DFT results

compound; space group; case; method; remark; result
CrFeAs; P-62m; Nb substituting for Cr, 1 in 9; DFT (PBEsol); not the ground state; ΔE_sub -1.2 eV
Pt2NiAg; #166; -; EAM (force field); -; bulk modulus B_0 189 GPa
V2Cr2Al5; #71; -; vdW-DF2; doubtful: the cell and its end members may not have kept one structure; mixing energy relative to V4Al5 and Cr4Al5 in the I4/mmm structure 1.976 meV/atom
Ag2In2Te3Se; #5; -; r2SCAN meta-GGA; -; electron band mass 0.06 m_e
BaPd2Al9; #191; neutral Pd vacancy defect (VPd), 24-atom cell; r2SCAN meta-GGA; -; "average outward movement of the atoms coordinating the defect site -0.222 Å; largest displacement of a host atom 0.222 Å"
Sc3RuAl2; #123; -; HSE12; -; density of states within about 0.4 eV of the Fermi energy 0.249 states/eV per atom
CoNi3Al4; Cmmm; -; r2SCAN meta-GGA; -; "density of states within about 0.4 eV of the Fermi energy 0.378 states/eV per atom; degree of spin polarisation around E_F -10.86 %; maximum site-projected spin moment 1.061 μ_B"
BaOsFeO6; #149; (11-20) facet, 7.6 Å film; r2SCAN meta-GGA; -; ionization potential 5.4 eV